First-principles data

| formula | symmetry | functional | volume [Å³ per atom] |
|---|---|---|---|
| ordered Sr₁.₇₅Ca₀.₂₅N | R3m, #160 | r²SCAN+SOC | 29 |